Computed values

KCuThSe2S in Cmcm by r2SCAN+rVV10 shifted to the HSE06 gap → index of refraction for a-polarized light (589 nm) 2.68, index of refraction along b at a wavelength of 589 nm 2.44, refractive index along the c axis at 589 nm 2.66
orthorhombic NaCuCl$_2$ in Pnma by r2SCAN shifted to the HSE06 gap → index of refraction for a-polarized light (589 nm) 1.74, index of refraction along b at a wavelength of 589 nm 1.70, refractive index along the c axis at 589 nm 1.77